niobium metal [Im-3m], Rh interstitial migration
functional: optB86b-vdW on r2SCAN geometries
remark: not checked against measurements; activation energies built on it missed their lab check
migration energy for three-dimensional diffusion: 0.11 eV

RuSi [Pm-3m], Cr migration by the vacancy mechanism, on Ru's site, paired with a vacancy of Ru
functional: RPBE on r2SCAN geometries
remark: not checked against measurements; an upper bound; sensitive to the numerical settings; activation energies built on it missed their lab check
migration energy for three-dimensional diffusion: 3.22 eV
highest saddle-point energy for solute jumps, relative to the most stable solute–vacancy pair: 2.78 eV